compound & space group & system & theory & remark & result \\
\hline
RuIr & Cm & Pt substituting for Ru (site 5 of 5), 1 in 15 & DFT (r2SCAN) & - & substitution energy 0.4 eV \\
TiTaMo2 & No. 99 & (110) surface, 6.7 Å slab & DFT-PBEsol & - & work function Φ 4.7 eV \\
In6N5As & No. 156 & neutral nitrogen vacancy (site 3 of 5), cell size N_atoms = 36 & rVV10 & - & calculated HOMO-LUMO energy gap ΔE_HL 0.000 eV \\
Ag9Cu & No. 123 & (110) surface, 8.1 Å slab & hybrid DFT (HSE06) & - & calculated bandgap 0.0 eV \\
cubic zirconium monocarbide & - & cadmium dopant on a zirconium site, 1-in-16 replacement & BEEF-vdW & doubtful: it includes the strain energy of another functional's geometry & substitution energy 6.6 eV \\
MgPbSnSe3 & P3m1 & (11-20) surface, 4.1 Å film & DFT-PBEsol & - & surface energy σ 0.2 J/m2 \\
LaAt3 & No. 63 & sheet, 1 monolayer & r2SCAN+D4 & - & VBM depth below vacuum 5.7 eV \\
Cd3Se2Te & No. 119 & - & r2SCAN0 & - & calculated maximum gap around the Fermi energy 2.345 eV; calculated HOMO-LUMO energy gap ΔE_HL 2.345 eV \\
LaPdGaN & No. 129 & neutral nitrogen vacancy, relative to the pure elements, supercell of 32 atoms & SevenNet-l3i5 (machine-learned potential) & - & formation energy E_f 1.8 eV \\
Sb2SeTe2 & P-1 & - & rVV10 & - & G_VRH 20.60 GPa; Hill-averaged Young's modulus 51.76 GPa; Poisson's ratio (Voigt–Reuss–Hill average) 0.256 \\
Sc3SeS2 & No. 71 & (100) surface, 7.4 Å slab & hybrid DFT (HSE06) & - & calculated bandgap 0.0 eV \\
Sr2MgSn & No. 225 & - & DFT (r2SCAN) & - & unit-cell parameter a 8.128 Å; density 3.937 g/cm³; nearest-neighbor distance averaged over all atoms 3.519 Å; shortest interatomic distance d_min 3.519 Å \\
FePt4Pd & - & (101) film, ~11 Å thick, outermost Pt replaced by Co & DFT-PBEsol & - & DOS within ~0.2 eV of E_F 1.247 states/eV per atom; spin polarisation in the vicinity of the Fermi level -29.60 %; maximum atom-resolved spin moment 2.998 Bohr magnetons \\
natrochalcite-type NaH3Co2Mo2O10 & - & gallium dopant on a cobalt site, 1-in-4 replacement & DFT (r2SCAN) & - & calculated HOMO-LUMO energy gap ΔE_HL 0.000 eV \\
Ba2Sr2Ca3 & No. 2 & (010) surface, 17.0 Å slab & DFT-PBEsol & - & calculated bandgap 0.0 eV \\
AuInSb & No. 216 & (110) surface, 4.7 Å slab & hybrid DFT (HSE06) & doubtful & work function Φ 4.5 eV \\